First-principles data

## corundum (Al<sub>2</sub>O<sub>3</sub>), germanium substitutional on aluminum next to a fluorine substitutional on oxygen, charge 0
DFT-r2SCAN results
remark: such values missed their lab check
initial-state chemical shift of the oxygen 1s binding energy for one atom 2.4 Å from the centre of the defect, referenced to the perfect lattice: -0.50 eV
initial-state chemical shift of the oxygen 1s binding energy for one atom 2.5 Å from the centre of the defect, referenced to the perfect lattice: -0.51 eV
initial-state O 1s core-level binding energy shift relative to pristine bulk for an atom 2.6 Å from the defect center (3rd highest value among 3 inequivalent site types at that distance): -0.18 eV
initial-state O 1s core-level shift (ΔBE) from pristine bulk for one atom in the shell 2.6 Å from the defect center, ranked 2nd of the shell's 3 site classes by decreasing value: -0.12 eV
initial-state O 1s core-level binding-energy shift relative to the perfect crystal (single atom 2.6 Å from the defect center, highest value among 3 inequivalent sites at that distance): 0.33 eV
initial-state chemical shift of the oxygen 1s binding energy for one atom 2.8 Å from the centre of the defect, referenced to the perfect lattice: 0.20 eV

## monoclinic HfO<sub>2</sub> in P2<sub>1</sub>/c, tin substitutional on hafnium next to a silicon substitutional on hafnium, charge -2
DFT-r2SCAN results
remark: such values missed their lab check
initial-state chemical shift of the oxygen 1s binding energy for one atom 1.3 Å from the centre of the defect, referenced to the perfect lattice: -0.02 eV
initial-state chemical shift of the oxygen 1s binding energy for one atom 1.4 Å from the centre of the defect, referenced to the perfect lattice: -0.12 eV
initial-state chemical shift of the oxygen 1s binding energy for one atom 2.4 Å from the centre of the defect, referenced to the perfect lattice: 0.15 eV
initial-state chemical shift of the oxygen 1s binding energy for one atom 2.7 Å from the centre of the defect, referenced to the perfect lattice: -0.66 eV
initial-state chemical shift of the oxygen 1s binding energy for one atom 2.8 Å from the centre of the defect, referenced to the perfect lattice: -0.58 eV
initial-state O 1s ΔBE referenced to the defect-free host (1 atom, distance to defect center 3.0 Å, algebraic minimum over 2 nonequivalent sites at that distance): -0.88 eV

## low quartz (SiO<sub>2</sub>), oxygen self-interstitial, charge 0
DFT-r2SCAN results
remark: such values missed their lab check
initial-state chemical shift of the oxygen 1s binding energy for one atom 0.0 Å from the centre of the defect, referenced to the perfect lattice: 1.37 eV
initial-state chemical shift of the oxygen 1s binding energy for one atom 1.5 Å from the centre of the defect, referenced to the perfect lattice: 1.42 eV
initial-state chemical shift of the oxygen 1s binding energy for one atom 2.5 Å from the centre of the defect, referenced to the perfect lattice: 0.01 eV
O 1s binding-energy shift from the defect-free crystal in the initial-state approximation (average of 2 atoms 2.7 Å from the defect center): 0.09 eV
initial-state O 1s core-level binding energy shift relative to pristine bulk for an atom 3.0 Å from the defect center (3rd highest value among 3 inequivalent site types at that distance): -0.09 eV
initial-state O 1s core-level shift (ΔBE) from pristine bulk for one atom in the shell 3.0 Å from the defect center, ranked 2nd of the shell's 3 site classes by decreasing value: 0.10 eV

## monoclinic ZrO<sub>2</sub>, nitrogen substitutional on oxygen next to an aluminum substitutional on zirconium, charge +2, on the O site with 3 Zr at 2.05 to 2.16 Å
DFT-r2SCAN results
remark: such values missed their lab check
initial-state O 1s ΔBE referenced to the defect-free host (1 atom, distance to defect center 3.4 Å, algebraic minimum over 2 nonequivalent sites at that distance): 0.32 eV
initial-state O 1s core-level binding energy shift relative to the pristine crystal for an atom 3.4 Å from the defect center (higher value of 2 inequivalent site types at that distance): 0.44 eV
initial-state chemical shift of the oxygen 1s binding energy for one atom 3.5 Å from the centre of the defect, referenced to the perfect lattice: 0.73 eV
initial-state chemical shift of the oxygen 1s binding energy for one atom 4.2 Å from the centre of the defect, referenced to the perfect lattice: 0.29 eV
initial-state chemical shift of the oxygen 1s binding energy for one atom 5.4 Å from the centre of the defect, referenced to the perfect lattice: 0.64 eV